{"compound": "non-crystalline In–Ga–Zn oxide with [In]:[Ga]:[Zn] = 4:2:3", "system": "Ga atom (bonded to 4 O at 1.82 to 1.87 Å), defect-free, melt-quenched sample 5", "method": "r²SCAN", "remark": "such values missed their lab check; a learned potential made the glass", "⁷¹Ga quadrupole coupling constant (C_Q) [MHz]": 13.0, "η (EFG)": 0.62}
{"compound": "diamond cubic Si", "space_group": "Fd-3m", "system": "interstitial vanadium (V, which isn't a vacancy), charge +1, spin 2, about D2d symmetry, nucleus: Si with 4 Si at 2.33 to 2.35 Å, 4.81 Å from the atom with the most spin, mean of 4 alike", "method": "DD-PBE0 on HSE06 geometries", "remark": "the ground state is unsure; the isotropic part lacks core polarization", "Si-29 contact hyperfine constant [MHz]": -5.21, "b(²⁹Si) (A∥ = a + 2b) [MHz]": -0.40}
{"compound": "[1-100](22-43) symmetric tilt GB (tilt axis, then GB plane) in hcp Ti", "method": "PBEsol + Landauer transport", "remark": "the same calculation in r2SCAN missed its lab check; its magnetic state is unsure", "area-specific resistance [fΩ m²]": 2.60, "mean electron reflection probability [%]": 62.5, "specific Landauer conductance (per unit area) [×10¹⁵ S/m²]": 0.2400}
{"compound": "beta-silicon nitride", "system": "silicon self-interstitial, charge +3, spin 1/2, about Cs symmetry, nucleus: Si with 3 N at 1.74 to 1.93 Å and 1 Si at 2.46 Å, part of the defect and with the most spin", "method": "PBEsol on HSE06 geometries", "remark": "the isotropic part lacks core polarization", "Si-29 contact hyperfine constant [MHz]": -1286, "b(²⁹Si) (A∥ = a + 2b) [MHz]": -43.2}
{"compound": "slab model of the monoclinic ZrO2 (001) surface (P21/c, free-standing, 3 cation layers)", "system": "uncovered surfaces", "method": "one-shot HSE06 on r2SCAN+rVV10 orbitals and geometries", "remark": "not checked against measurements; it may have no barrier to the lower form; only metastable; the k-mesh can miss a band edge", "EEA from the bulk CB edge on the high-vacuum-level side of the film [eV]": 3.09, "bulk-referenced electron affinity (lower-vacuum-level side) [eV]": 2.86}
{"compound": "rutile titanium dioxide", "space_group": "No. 136", "system": "silver interstitial", "method": "DD-RSH-CAM", "remark": "a lower state may be missing; the guest may have taken a host atom's site; this method missed its lab check on levels", "PL FWHM (300 K, electron capture, initial charge +2) [eV]": 0.66}
{"compound": "fcc Cu(100) with a flat, clean surface", "system": "primitive surface cell", "method": "LAK + Boltzmann transport", "remark": "the same calculation in r2SCAN missed its lab check", "diffusivity of surface scattering, 1 - p (0 if perfectly specular)": 0.005, "(ρ − ρ_bulk)·d per surface of a thick film [μΩ cm nm]": 0.06, "complement of the specularity parameter, 1 - p, before structural relaxation (0 for specular scattering)": 0.004, "(ρ − ρ_bulk)·d per surface of a thick film in the fully diffuse limit [μΩ cm nm]": 11.40}
{"compound": "elementary step cyclo[C(CCH3)CHCHCHCH]* → cyclo[C(CCH3)CCHCHCH]* + H* on the Al/Ni-terminated NiAl(110) surface", "method": "rev-vdW-DF2", "C-H bond length in the transition state (breaking bond) [angstrom]": 1.73, "imaginary frequency of the transition state (magnitude, rigid slab) [1/cm]": 789, "Bader charge on the adsorbate in the transition state (net) [e]": -1.63, "ZPE correction to the forward barrier [eV]": -0.12}